| compound | symmetry | system | method | remark | result |
|---|---|---|---|---|---|
| c-Si | - | nitrogen interstitial defect next to a substitutional sulfur impurity, total magnetic moment 0 μB for q = +1 and 1 μB for q = 0 | DFT (r2SCAN) | depends on the cell's size; such values missed their lab check | emission linewidth at 0 K for hole capture by the 0 charge state 0.06 eV |
| monoclinic HfO2 | P2_1/c | molybdenum replacing hafnium, total magnetic moment 1 μB for q = +1 and 2 μB for q = 0 | DFT (r2SCAN) | the host also self-traps holes; such values missed their lab check | emission linewidth at 0 K for hole capture by the 0 charge state 0.50 eV |
| beta-Si3N4 | - | silver replacing silicon, total magnetic moment 4 μB for q = +1 and 3 μB for q = 0 | hybrid DFT (HSE06) | the spin is unsure; such values missed their lab check | PL FWHM (0 K, electron capture, initial charge +1) 0.46 eV |
| hexagonal La2O3 | - | oxygen vacancy defect, O site in a shell of 4 La, mean radius 2.39 Å, charge states +2 and +1 with net moments of 0 μB and 1 μB respectively, the +1 state being metastable | DD-r2SCAN | the host also self-traps holes; such values missed their lab check | emission linewidth at 0 K for hole capture by the +1 charge state 0.44 eV |
| 4H-SiC | - | silicon–carbon divacancy, hexagonal Si site plus cubic (k) C site, M(q = +1) = 1 μ_B, M(q = 0) = 2 μ_B | hybrid DFT (HSE06) | the spin is unsure; may be a broken-symmetry spin state; such values missed their lab check | PL FWHM (0 K, electron capture, initial charge +1) 0.33 eV; emission linewidth at 0 K for hole capture by the 0 charge state 0.33 eV |
| quartz (SiO2) | P3_221 | copper interstitial defect, M_tot = 1 μ_B at q = 0, M_tot = 0 μ_B at q = -1, metastable state at q = 0 | DD-r2SCAN | one charge is never the lowest (negative U); such values missed their lab check | PL FWHM (0 K, electron capture, initial charge 0) 0.61 eV; emission linewidth at 0 K for hole capture by the -1 charge state 0.56 eV |
| corundum (Al2O3) | - | phosphorus replacing aluminum, total magnetic moment 1 μB for q = +1 and 0 μB for q = 0 | hybrid DFT (HSE06) | one charge is never the lowest (negative U); such values missed their lab check | PL FWHM (0 K, electron capture, initial charge +1) 0.89 eV; emission linewidth at 0 K for hole capture by the 0 charge state 0.80 eV |
| HfZrO4 | Pc | vacancy of O, on the O site with 2 Hf + 2 Zr neighbours at a mean 2.19 Å, net spin 1 μB at charge +1 and 0 μB at charge 0, in a metastable form at charge +1 | HISS | the host also self-traps holes; such values missed their lab check | emission linewidth at 0 K for hole capture by the 0 charge state 0.50 eV |
| wurtzite GaN | - | niobium replacing gallium, total magnetic moment 1 μB for q = +1 and 2 μB for q = 0 | hybrid DFT (HSE06) | such values missed their lab check | emission linewidth at 0 K for hole capture by the 0 charge state 0.45 eV |
| wurtzite AlN | P6_3mc | aluminum vacancy defect next to yttrium replacing aluminum, M_tot = 2 μ_B at q = +1, M_tot = 3 μ_B at q = 0, metastable state at q = +1 | DD-r2SCAN | the same atoms are lower as another defect; may be a broken-symmetry spin state; the spin is unsure; such values missed their lab check | PL FWHM (0 K, electron capture, initial charge +1) 0.38 eV |
| beta-Ga2O3 | - | nitrogen replacing oxygen, 3-fold Ga-coordinated O site, mean distance 1.91 Å, total magnetic moment 1 μB for q = +4 and 0 μB for q = +3 | HISS | it has rearranged away from the named sites; the same atoms are lower as another defect; one charge is never the lowest (negative U); the spin is unsure; such values missed their lab check | PL FWHM (0 K, electron capture, initial charge +4) 0.59 eV |